We ran r2SCAN+rVV10 on one CH4 molecule in amorphous SiO2 of ordinary density, built by bond switching (at one cell's bottleneck, in a ring of 10 Si and 10 O atoms, centred 2.54 Å from the nearest atom of the undisturbed glass, closest contact H to O 2.16 Å, at the transition state) (remark: the glass is a bond-switching model) and found that its harmonic wavenumber of the guest with the glass held still (13th highest mode) is 250 cm-1 and its harmonic wavenumber of the guest with the glass held still (14th highest mode) is 190 cm-1.